compound & space group & case & functional & remark & result \\
\hline
Zn₃CdMg₂Se₆ & P3m1 & - & MACE-MPA-0+D3(BJ) (machine-learned potential) & - & Voigt–Reuss–Hill shear modulus 17.94 GPa; polycrystalline Young's modulus (Hill) 48.53 GPa; elastic stiffness c11 80.90 GPa; elastic stiffness c12 44.98 GPa; elastic stiffness c13 35.65 GPa; elastic stiffness c33 98.01 GPa \\
BiYGd & I4/mmm & - & HSE06 & - & DOS within ~0.4 eV of E_F 0.565 states/eV per atom; spin polarization around the Fermi energy 4.45 %; largest atomic spin magnetic moment 7.747 Bohr magnetons \\
Ir₇Fe & Fm-3m & at 20 GPa & HSE06 & not the ground state & magnetic moment per atom 0.58 μB/atom \\
Al₃InSb₄ & P3m1 & +2% biaxial strain in the (11-20) plane & r²SCAN+D3(BJ) & - & total energy per atom referenced to zero strain 8.391 meV/atom; direction-averaged in-plane stress σ_ip (positive for tension) 2.144 GPa \\
GaIn₃O₆ & Cmc2₁ & at 12 GPa & PBEsol & doubtful & total (electronic + ionic) dielectric constant 14.2 \\
SnGe₅Pb₂ & Cmm2 & - & rVV10 & - & computed band gap 0.00 eV \\
SbNSe & P21/c & - & PBEsol+D3 & doubtful: the cell isn't fully relaxed & hole conductivity effective mass (directional harmonic mean) 0.158 m₀ \\
B3AlAsSb3 & R3m & - & vdW-DF-cx & - & DOS within ~0.2 eV of E_F 0.166 states/eV per atom \\